Calculated properties

Crystal, Space group, System, Functional, Result
indium gold aluminum germanide (In3AuAl3Ge2), "P-62m, #189", (10-10) plane strained biaxially by -1.2%, HSE06, cell volume per atom 19.9 Å3/atom
Ag9Cu, C2/m, at 16 GPa, r2SCAN, a-axis lattice constant 19.49 Å; lattice constant b 2.772 Å; unit cell dimension c 5.623 Å; volumetric mass density 11.43 g/cm³; nearest-neighbor distance averaged over all atoms 2.720 Å; shortest Cu–neighbor distance in the first coordination shell 2.676 Å
intermetallic V6RhPd, "Pm-3, #200", -, HSE06, minimum optical phonon frequency ω_min at the Γ point (imaginary modes negative) 144.7 cm-1
cesium rubidium bismuth fluoride (Cs2RbBiF6), "Fm-3m, #225", -, r2SCAN, formation energy per atom -2.82 eV per atom